Compound & System & Method & Remark & log10[uptake rate on Cu(111) / uptake rate on HfO$_{2}$] at 150 °C & log10[uptake rate on Cu(111) / uptake rate on HfO$_{2}$] at 250 °C & log10[uptake rate on Cu(111) / uptake rate on HfO$_{2}$] at 350 °C \\
\hline
clean copper (111) versus OH-terminated amorphous HfO$_{2}$ (6.7 OH/nm²) & initial uptake of HfI4 after the inhibitor 3-hexyne (100 Pa; a layer with a one-molecule gap in each cell wherever it stays), 10 Pa precursor partial pressure & transition-state theory on optB88-vdW//r2SCAN+rVV10 (no better than guessing on published processes) & r2SCAN+rVV10 missed its lab check on sticking probabilities; first steps on ideal surfaces, not a film's selectivity; one patch of a glass that a learned potential made; this approach missed its lab check on selectivity; uptake on Cu(111) may be too high; uptake on HfO2 may be too high & 0.0 & 0.0 & -0.8 \\